First-principles data

tetragonal La2MnPt3As4 [P-4m2], AFM, alternating (110) planes | hybrid DFT (HSE06) | theoretical band gap: 0.00 eV
tetragonal BaLiPt [P4/nmm] | DFT-PBEsol | elastic constant C44: 23.24 GPa | Poisson's ratio (Hill average): 0.302 | longitudinal speed of sound in a polycrystal: 2.848 km/s | transverse speed of sound in a polycrystal: 1.515 km/s | elastic Debye temperature: 176.1 K
trigonal YScCu2O4 [P-3m1], -1.2% biaxial strain parallel to (0001) | HSE06+BSE | binding energy of the lowest direct exciton: 0.486 eV | energy of the lowest bright exciton: 3.505 eV | refractive index at 589 nm with excitons: 2.382
trigonal Ti2W7 [P-3m1], uniaxial strain ε = +2.4% along [1-100] | MACE-MPA-0 (machine-learned potential) | energy relative to the unstrained cell: 8.191 meV/atom | uniaxial stress, positive in tension: 6.678 GPa